DFT results

Calculations on a neutral Zn vacancy defect (site 1 of 4) in CdMgO6Zn4 (#8) (pure-element reservoirs, 36-atom supercell) with PW91 (remark: doubtful: it includes the strain energy of another functional's geometry) yield a defect formation enthalpy ΔH_f of 5.73 eV.
With PBE, we obtain for Au3Nb (#225) a volume per atom of 17.8 Å^3/atom.
With rev-vdW-DF2, we obtain for a (10-10) slab of 2H-CSi (8.0 Å film with H-terminated surfaces) a valence band maximum below the vacuum level of 5.17 eV.
With HSE06@PBE, we obtain for an ultrathin sheet of CdMoO6Te (#113) (2-layer) a calculated band gap E_g of 4.57 eV. In experiments on bulk CdMoO6Te (tetragonal, P-421m), the band gap is 3.59 eV.
With r2SCAN0, we obtain for a Ti dopant on a La site in GaLaO3 (#74) (substituted fraction x = 1/6) a calculated electronic gap between occupied and empty levels of 4.317 eV, a total magnetization of the cell of 1 μB and a largest on-site spin moment of 0.733 μB.
With PBEsol, we obtain for an Al dopant on a Si site (site 1 of 3) in ordered Ge0.125Si0.875 (#146) (-1.5% (0001) biaxial strain ({111} of the parent cubic lattice), 1 out of 28 replaced) a substitution energy E_sub of 0.24 eV.
Calculations on Zn substituting for In (site 2 of 3) in a sheet of In5GaS6 (1 in 15) with PBE+D3 (remark: doubtful: it includes the strain energy of another functional's geometry) yield a substitution energy E_sub of 0.79 eV.
With MS2, we obtain for a C dopant on a N site (next to 6 Al) in Al3N7Sc4 (#71) (with 14.3% carbon) (remark: doubtful) a total magnetization of the cell of 0.214 μB and a largest on-site spin moment of 0.057 μB.
With PBEsol, we obtain for the (010) surface of HfMoAs4 (Cm) (6.7 Å film) a workfunction of 4.52 eV.
Calculations on a sheet of HfSn2SSe5 (Cm) (1 layer) with PBE+D3(BJ) yield a cleavage energy E_cl of 0.35 J/m^2.
Calculations on ordered Sn0.25Si0.75 (#51) with SevenNet-l3i5 (machine-learned potential) yield a formation enthalpy of 0.11 eV atom⁻¹.
With MACE-MPA-0 (machine-learned potential), we obtain for a (0 1 0) slab of orthorhombic PtSi (#62) (t_film = 9.1 Å) an E_surf of 1.49 J/m^2.
With r2SCAN+D3(BJ), we obtain for ordered GaSe0.5S0.5 (#187) a lattice constant a of 3.665 Å and a cell length c of 15.79 Å.
With rev-vdW-DF2, we obtain for C3MoSi2 (#156) an average DOS within approximately ±0.4 eV of the Fermi level of 0.274 states/eV per atom.
Calculations on B4NbV (#71) with PET-MAD-S 1.6 (machine-learned potential) yield a bulk elastic modulus of 221 GPa.
With MACE-MPA-0 (machine-learned potential), we obtain for AlInMgO4 (#160) an elastic constant C44 of 72.91 GPa, a ν_H of 0.311, a longitudinal sound velocity v_l (polycrystalline) of 7.163 km s⁻¹, a polycrystalline transverse sound velocity of 3.753 km s⁻¹ and a Debye temperature (elastic) of 553.0 K.
Calculations on a (1 0 0) slab of Cd2Se3Zn (#119) (t_film = 4.3 Å) with PBE yield a CBM depth below vacuum of 3.77 eV.
With optB86b-vdW, we obtain for a (001)-oriented film of GeNi (~9 Å thick, outermost Ge replaced by Si) a calculated band gap E_g of 0.00 eV.
With PBE, we obtain for a neutral Co antisite on the Ti site in Co4CrTi (#216) (supercell of 24 atoms) an average DOS within approximately ±0.4 eV of the Fermi level of 1.499 states/eV per atom, a spin polarisation of the electronic states near the Fermi level of -16.51 %, a total magnetization of the cell of 34.25 μB and a largest on-site spin moment of 2.581 μB.
Calculations on a neutral P vacancy defect (next to 1 Al and 3 Ga) in ordered Ga0.5Al0.5P (#156) (supercell of 36 atoms) with PBEsol (remark: doubtful) yield a total magnetization of the cell of 0.246 μB and a largest on-site spin moment of 0.022 μB.
Calculations on Na2BiSbO6 (R3) with MACE-MPA-0+D3(BJ) (machine-learned potential) yield a bulk elastic modulus of 77 GPa.
With PET-OMat-S (machine-learned potential), we obtain for a (1 1 0) slab of AuCd-type IrMo (t_film = 8.2 Å) an E_surf of 2.90 J/m^2.
Calculations on a (0 1 0) slab of cotunnite-type CaH2 (#62) (t_film = 7.1 Å) with r2SCAN yield a CBM depth below vacuum of 1.09 eV.
Calculations on a neutral C vacancy in K2PdC2 (P-3m1) (30-atom cell) with LDA yield an average displacement of first-nearest-neighbor atoms away from the defect site of -0.673 Å and a max. displacement of host atoms of 0.769 Å.
With PBE, we obtain for CoScSi (#62) (remark: doubtful: it includes the strain energy of another functional's geometry) a formation enthalpy of -0.84 eV atom⁻¹.
Calculations on an Au dopant on a Ca site in CaF4Mg (#109) (substituted fraction x = 1/4) with PBE+D3 yield a total magnetization of the cell of 1 μB and a largest on-site spin moment of 0.647 μB.
With LDA, we obtain for a Pb dopant on a Sc site (site 1 of 2) in ordered Sc0.6In0.4N (#12) (substituted fraction x = 1/9) a calculated widest DOS gap near the Fermi level E_F of 0.547 eV and a calculated electronic gap between occupied and empty levels of 0.000 eV.
With PBE+D3(BJ), we obtain for a neutral Mo antisite on the W site in ordered W0.5Mo0.5PCl (#156) ((0001) biaxial strain ε = +2.25%, 24-atom cell, relative to the pure elements) a defect formation enthalpy ΔH_f of -0.43 eV.
Calculations on RbNaF2 (P4/mmm) with LAK yield a m_e* of 0.54 m₀.
Calculations on a (0001) slab of hexagonal Gd2O3 (t_film = 17.5 Å) with PBEsol yield a valence band maximum below the vacuum level of 5.85 eV.
With PBEsol, we obtain for a (1 1 1) slab of fcc Sn (t_film = 10.9 Å) an E_surf of 0.39 J/m^2. In experiments on Sn (I41/amd), the mean surface energy is 0.685 J/m² (in Sn vapour, wire stretching).
With HSE06@PBE, we obtain for a (1 1 1) slab of vacancy-ordered double perovskite Cl6Cs2Sn (t_film = 6.2 Å) a valence band maximum below the vacuum level of 7.87 eV.